DFT results

Calculations on cubic Ba4TeSe3 in Im-3m with PET-OMAD-S (machine-learned potential) (remark: doubtful: the cell and its end members may not have kept one structure) yield a ΔH_mix relative to BaTe (Pm-3m) and BaSe (Pm-3m) of 25.76 meV/atom. With BEEF-vdW, we obtain for Cd2ZrScBi2 in P-4m2 a theoretical electronic band gap of 0.0 eV. With GFN1-xTB (tight binding), we obtain for orthorhombic SnGe5C2 in Pmm2 a D(E) averaged from about 0.4 eV below to about 0.4 eV above E_F of 0.251 states/eV per atom. With HSE06, we obtain for Li substituting for Cu in TiCu3 in P63/mmc (1 in 18) (remark: doubtful: this method may have relaxed the cell to another structure than the given one) a D(E) averaged from about 0.4 eV below to about 0.4 eV above E_F of 0.481 states/eV per atom. Calculations on the (110) surface plane of tetragonal Ag9Cu in P4/mmm (8.1 Å thin film) with r2SCAN yield an E_vac − E_F of 4.2 eV. With r2SCAN, we obtain for double perovskite La2FeCoO6 in R-3 a formation enthalpy of -2.7 eV atom⁻¹. With r2SCAN, we obtain for the (110) surface plane of cubic LiNbFeSn in F-43m (4.3 Å thin film) an E_vac − E_F of 3.5 eV. With PET-MAD-S 1.6 (machine-learned potential), we obtain for orthorhombic Cd2OS in Cmc21 a cell volume per atom of 19 A^3/atom. Calculations on the (100) surface plane of tetragonal Mg2CdZn2Se5 in I-4m2 (6.2 Å thin film) with HSE06 yield a nearest-neighbor distance averaged over all atoms of 2.486 Å, a slab thickness between the outermost nuclei of 4.529 Å and a shortest nearest-neighbor distance of 2.421 Å. With HSEsol, we obtain for orthorhombic Sc8P4Se3S in Fmm2 (remark: doubtful: it includes the strain energy of another functional's geometry) a ΔH_mix relative to Sc2PSe (Pmmn) and Sc2PS (Pmmn) of 3.388 meV/atom. With DD-PBE0, we obtain for P_S (site 1 of 3) in trigonal Cd2Zn4S3Se3 in P3m1 (1-in-12 replacement) (remark: doubtful: the run may have ended in a false, metastable or unconverged electronic or spin state) a theoretical max. energy gap near E_F of 1.430 eV, a net spin magnetic moment per cell of 0.000 μB and a maximum local spin moment of 0.065 μB. Calculations on Ga_Ge in monoclinic CuInGeO4 in Cc (1-in-4 replacement) with PBEsol+DMFT yield a long-time d-shell moment in the paramagnet (maximum over sites) of 0.000 μB and a max. d-shell μ_inst of 0.233 μB.